compound; symmetry; case; method; remark; formation energy [eV]
Hf2RuSi2; P4/mbm; neutral Hf vacancy, 30-atom cell, from the pure elements; PBEsol; -; 3.93
HgAl2SeTe3; No. 1; neutral Se-on-Te antisite (site 1 of 3), 35-atom supercell, referenced to the pure elements; SevenNet-l3i5 (machine-learned potential); -; -0.48
Cd3HgSe4; No. 6; neutral Hg vacancy defect, 32-atom supercell, referenced to the pure elements; BEEF-vdW; doubtful: it includes the strain energy of another functional's geometry; 1.66
K2PdF3Cl; No. 38; neutral Cl vacancy defect, 28-atom supercell, referenced to the pure elements; r2SCAN+rVV10; doubtful: it includes the strain energy of another functional's geometry; 2.65
Hf5AlSn2; C2/c; neutral Hf vacancy (15-fold site), 32-atom cell, from the pure elements; PBEsol; -; 2.73
Pt3Cu2Al3; No. 99; neutral interstitial H, 32-atom supercell, referenced to the pure elements; r2SCAN+SOC; doubtful: it includes the strain energy of another functional's geometry; 0.59
AgInBi; No. 216; neutral Ag-on-In antisite, 24-atom supercell, referenced to the pure elements; PET-OMat-S (machine-learned potential); -; 0.33
Sn7Ge4Si; P3m1; neutral Ge vacancy (site 3 of 4), 36-atom cell, from the pure elements; optB86b-vdW; doubtful: it includes the strain energy of another functional's geometry; 1.22
NiCu2Al2; No. 160; neutral Al vacancy defect (next to 6 Al and 6 Cu), 35-atom supercell, referenced to the pure elements; HSE06; doubtful: it includes the strain energy of another functional's geometry; 0.49
Sr5Bi3O; Fmmm; neutral Sr vacancy (site 3 of 3), 36-atom cell, from the pure elements; PBEsol; -; 3.00
Ni2Ag2Cu2Al9; No. 156; neutral Ni vacancy defect (site 2 of 2), 45-atom supercell, referenced to the pure elements; PBEsol; -; 2.06
Hf3PtSe8; No. 12; neutral interstitial H, 36-atom supercell, referenced to the pure elements; rVV10; -; 0.72
V5GaGe2; No. 15; neutral Ge-on-vanadium antisite (6-fold site), 32-atom supercell, referenced to the pure elements; HSE06; doubtful: it includes the strain energy of another functional's geometry; 1.80
TaFe4Al3; No. 123; neutral Al vacancy defect (next to 5 Al, 8 Fe and 1 Ta), 32-atom supercell, referenced to the pure elements; PBEsol; doubtful: the cells may be in different spin or electronic states, so their differences needn't come from the stated change; 3.74
BaIn2O4; Fd-3m; neutral Ba vacancy, 28-atom cell, from the pure elements; HSE06; doubtful: it includes the strain energy of another functional's geometry; 8.62
Ta2W2S7Te; P3m1; neutral Te-on-S antisite (site 3 of 7), 36-atom cell, from the pure elements; r2SCAN+D3(BJ); -; 1.30